r²SCAN+rVV10//rev-vdW-DF2 run on *Rh(CH2CHCH2)(CO)2 → *Rh(CH2CHCH2)(CO) + *CO on Rh(211) (CO precoverage 7.5 nm⁻²), cell cross-section 1.07 nm^2 (remark: the same calculation in rev-vdW-DF2 missed its lab check on clean surfaces' barriers; the slab's lower magnetic state isn't used) finished: energy of the transition state relative to the gas-phase reactant = -2.83 eV
RPBE//rev-vdW-DF2 run on reaction Ru(CH2CHCHCH2)(PhEt)* → Ru(CH2CHCHCH)(PhEt)* + H* on Ru(10-11), PhEt: ethylbenzene finished: energy of the transition state relative to the gas-phase reactant = -1.57 eV
RPBE//rev-vdW-DF2 run on surface reaction (CH3)3CNH2_ads → CH3C(CH2)(CH3)NH2_ads + H_ads on Mo(110) with 3.6 × 10¹⁴ cm⁻² of preadsorbed N(CH3)2, cell cross-section 1.12 nm^2 (remark: the layer rearranges into a higher form than its reference, and a lower one may exist) finished: energy of the transition state relative to the gas-phase reactant = 2.60 eV, energy of the transition state less that on the clean surface, both relative to the gas = 2.10 eV
rev-vdW-DF2 run on bond-breaking step (CH3)2NNH2* → CH3N(CH2)NH2* + H* on chlorine-precovered iridium (111), 7.8 Cl nm⁻², cell cross-section 1.03 nm^2 (remark: this method missed its lab check on clean surfaces' barriers; the search may have missed a lower arrangement of the layer; any barrier to entering the layer is left out) finished: energy of the transition state relative to the gas-phase reactant = -0.52 eV
RPBE//rev-vdW-DF2 run on reaction Pt(CH3)2(CO)2* → Pt(CH2)(CH3)(CO)2* + H* on Si-terminated PtSi(011) (axes b < a < c) precovered with 3.8 N(CH3)2 per nm², cell cross-section 1.58 nm^2 finished: energy of the transition state relative to the gas-phase reactant = 2.62 eV, energy of the transition state less that on the clean surface, both relative to the gas = 2.00 eV